Computed values

compound & space group & system & functional & remark & result \\
\hline
cubic ScIr₂Cd & Fm3̄m, no. 225 & - & optB88-vdW & - & volume 16.7 Å³ per atom \\
orthorhombic Ba₄SSe₃ & Cmmm, no. 65 & - & DFT-PBEsol & without LO-TO splitting & top optical phonon 173 cm⁻¹ \\
tetragonal Cr₂FeNi₃ & P4/mmm, no. 123 & - & DFT-PBEsol & - & bulk modulus 244 GPa \\
cubic Ba₄As₂S & Fd3̄m, no. 227 & - & DFT-PBEsol & - & bulk modulus 29 GPa \\
CaYLi2Sn2 & P-3m1 & - & OFR2 & - & density of states within about 0.2 eV of the Fermi level 0.448 states/eV per atom \\
C6H10INPbS2 & P-1 & - & vdW-DF3-opt1 & - & calculated smallest direct gap 2.929 eV \\
cubic Cu₃BiTe₄ & P4̄3m, no. 215 & - & DFT-r2SCAN & - & lattice constant a 6.122 Å; density 6.584 g/cm³; mean distance to the nearest neighbour 2.617 Å \\
tetragonal MgCd₂HgS₄ & I4̄2m, no. 121 & -0.8% uniaxial strain parallel to [100] & DFT-r2SCAN & - & mean electron mass 0.18 electron masses \\
tetragonal Y₄Hf₃ & I4/mmm, no. 139 & - & DFT-PBEsol & - & bulk modulus 58 GPa \\
tetragonal La₃AuN₃ & P4/mmm, no. 123 & +1.5% uniaxial strain parallel to [100] & DFT-PBEsol & - & volume 18.0 Å³ per atom \\
hexagonal Ca₃Ag₃AsP₂ & P6̄, no. 174 & - & DFT-PBEsol & without LO-TO splitting & top optical phonon 260 cm⁻¹ \\
L12 TiIr₃ & - & - & DFT-HSE06 & - & density of states within about 0.2 eV of the Fermi level 0.486 states/eV per atom; mean Fermi velocity 5.732 10⁵ m/s \\